Computed values

- amorphous phase of In-Ga-Zn-O with 1:4:1 cation stoichiometry, O atom (neighbours Ga at 1.93 Å (which has 5 O), Ga at 1.97 Å (4 O), Ga at 1.97 Å (5 O), Zn at 2.09 Å (4 O); 3.61 Å from the defect) at an O vacancy holding one H (charge 0; as H on metal; the missing O was bonded to 1 In, 2 Ga and 1 Zn; nearest metals Ga at 1.8 Å, Zn at 2.1 Å, In at 2.3 Å, Ga at 2.5 Å and Ga at 3.5 Å): LAK on r2SCAN geometries (remark: not checked against measurements; a learned potential made the glass; it may ionize in a larger cell; this form is never the stable one in HSE06) ¹⁷O a_iso -99.0 MHz, principal ¹⁷O hyperfine coupling constant of smallest magnitude -90.0 MHz, principal value of A(¹⁷O) with the second-largest magnitude -90.0 MHz, largest-magnitude ¹⁷O A-tensor principal component -117 MHz
- In-Zn-O in the amorphous phase (In:Zn at. ratio 1:3), O atom (neighbours Zn at 1.99 Å (which has 4 O), Zn at 2.06 Å (5 O), In at 2.12 Å (5 O), In at 2.18 Å (4 O); 3.13 Å from the defect) at an O vacancy (charge +1; the missing O was bonded to 1 In and 3 Zn; nearest metals In at 1.9 Å, Zn at 2.2 Å, Zn at 2.5 Å, Zn at 2.5 Å and In at 3.3 Å): r²SCAN (remark: not checked against measurements; a learned potential made the glass; it may ionize in a larger cell; this form is never the stable one in HSE06) ¹⁷O a_iso -78.0 MHz, principal ¹⁷O hyperfine coupling constant of smallest magnitude -69.0 MHz, principal value of A(¹⁷O) with the second-largest magnitude -70.0 MHz, largest-magnitude ¹⁷O A-tensor principal component -93.0 MHz
- amorphous In-Ga-Zn oxide (In:Ga:Zn = 2:1:2), O atom (neighbours Zn at 2.03 Å (which has 4 O), In at 2.18 Å (5 O), In at 2.19 Å (5 O), In at 2.21 Å (5 O); 2.37 Å from the defect) at an O vacancy holding two H (charge +1; as two H on metals; the missing O was bonded to 3 In and 1 Zn; nearest metals In at 2.0 Å, Zn at 2.1 Å, In at 2.3 Å, In at 2.5 Å and Zn at 3.6 Å): HSE06 on r2SCAN geometries (remark: a learned potential made the glass; the structure isn't a minimum in HSE06; this form is never the stable one in HSE06) ¹⁷O a_iso -26.4 MHz, principal ¹⁷O hyperfine coupling constant of smallest magnitude -10.8 MHz, principal value of A(¹⁷O) with the second-largest magnitude -10.9 MHz, largest-magnitude ¹⁷O A-tensor principal component -57.4 MHz
- amorphous phase of In-Ga-Zn-O with 1:3:6 cation stoichiometry, O atom (neighbours Ga at 1.85 Å (which has 4 O), Ga at 1.87 Å (4 O), Zn at 2.02 Å (5 O); 2.61 Å from the defect) at interstitial H (charge 0; as H on metal; nearest metals Zn at 1.8 Å, Ga at 2.8 Å, Zn at 2.9 Å, Zn at 3.0 Å and Zn at 3.2 Å): LAK on r2SCAN geometries (remark: a learned potential made the glass; the structure isn't a minimum in HSE06; this form is never the stable one in HSE06) ¹⁷O a_iso -30.7 MHz, principal ¹⁷O hyperfine coupling constant of smallest magnitude -21.8 MHz, principal value of A(¹⁷O) with the second-largest magnitude -22.1 MHz, largest-magnitude ¹⁷O A-tensor principal component -48.1 MHz